{"compound": "hydroxylated α-cristobalite SiO2(101) (single silanols, 4.9 OH/nm²)", "system": "band of the Si-O stretch of O bonded to Mg and Si (one mode per cell) at the reacting site after the step O-SiMe3* + MgCp2 → O-Mg(C5H5)* + Si(C5H5)Me3 (earlier: SiMe3(NMe2) binds at O-H and loses NMe2 as HNMe2), cell area 1.6 nm²", "method": "rev-vdW-DF2", "remark": "the product may have lower forms", "mean bond length ⟨r⟩ of the stretching bonds [Å]": 1.601}
{"compound": "a shorted capacitor of polar (Pca21) Hf0.5Zr0.5O2 (001) between O-ended RuO2(100) electrodes", "system": "8 cation planes thick, ordered alloy, rutile RuO2 strained to fit the film, abrupt single-domain model, polarization counted from cubic fluorite, with 1/2 H added for each outermost cation at its top interface, polarized toward the top interface", "method": "PBEsol on r²SCAN+rVV10 geometries", "remark": "not checked against measurements; an electrode reconstructed; sensitive to spin", "electric field in the film perpendicular to the interfaces (positive in the polarisation direction) [MV/cm]": -6.9}
{"compound": "unsupported 6-cation-layer ZrO2 (001) slab cleaved from the antipolar Pbca phase", "system": "bare surfaces, (hkl) referred to 10.1 × 5.3 × 5.1 Å, 1 La-for-Zr substitution and 1 H interstitial per 53 Å² cell, dopants in the second cation layer", "method": "r²SCAN+rVV10", "remark": "this method missed its lab check; includes a rearrangement of a face with the dopants in the middle", "seg. energy w.r.t. mid-film (negative means favorable) [eV per La]": -0.961}
{"compound": "a-In-Zn-O (cation ratio In:Zn = 2:1)", "system": "O atom (bonded to 2 In and 2 Zn; 2.64 Å from the defect) at an O vacancy holding one H (charge +1; as H on metal; the missing O was bonded to 3 In; nearest metals In at 2.0 Å, In at 2.3 Å, In at 2.4 Å, In at 3.1 Å and In at 3.2 Å)", "method": "r2SCAN", "remark": "not checked against measurements; a learned potential made the glass; the structure isn't a minimum in HSE06; without the cell's charged background, about 0.2 eV higher per unit of positive charge; with the core hole its sign may differ", "initial-state oxygen 1s core-electron binding energy minus its mean value in the film without defects [eV]": 0.06, "O 1s binding energy shift in the initial-state approximation, relative to the same atom without the defect [eV]": 0.20}
{"compound": "the third transition state in the aqueous cleavage of the Si-H bond of Si-H at a corner of a ten-atom cage cut from silicon and capped with H, as on a (111) face (a cluster model of silicon) by NH2O⁻", "system": "3 further explicit waters, etchant at 1 mol/L, associative path; at this point: H transfer", "method": "ωB97M-V/SMD//B3LYP-D4", "partial charge on the central Si from IAO population analysis [e]": 0.49, "IAO-derived partial atomic charge on the H being displaced [e]": -0.42}
{"compound": "the reaction CH3CHCHC* → CH3CCHC* + H* on Al/Ru-terminated RuAl(110)", "method": "harmonic transition-state theory on optB88-vdW//rev-vdW-DF2", "remark": "the same calculation in rev-vdW-DF2 missed its lab check on barriers", "log10(kf/s⁻¹) at 200 °C": 5.9, "log10(kf/s⁻¹) at 300 °C": 7.0, "log10(kf/s⁻¹) at 400 °C": 7.8, "common logarithm of the rate constant of the back reaction in s⁻¹ per site, at 300 °C and unit coverages": 7.3}
{"compound": "rutile SnO2", "space_group": "P42/mnm", "system": "vanadium at the tin position, spin magnetic moments of 0 and 1 μB in charge states +1 and 0, respectively", "method": "HSE06", "total mass-weighted distortion ΔQ (+1/0) [amu^½ Å]": 2.72, "largest single-atom relaxation between charge states +1 and 0 [Å]": 0.14}
{"compound": "Ag3Sn", "space_group": "Pmmn", "system": "D0a structure, axes b < c < a, in shear on (001) along [010], other stresses relaxed", "method": "r2SCAN", "strain perpendicular to the slip plane at a shear strain of 1.4% [%]": 0.0, "strain perpendicular to the slip plane at a shear strain of 3.5% [%]": 0.0, "strain perpendicular to the slip plane at a shear strain of 7% [%]": -0.2, "strain perpendicular to the slip plane at a shear strain of 8.8% [%]": -0.3, "strain perpendicular to the slip plane at a shear strain of 10.5% [%]": -0.5, "strain perpendicular to the slip plane at a shear strain of 12.2% [%]": -0.7}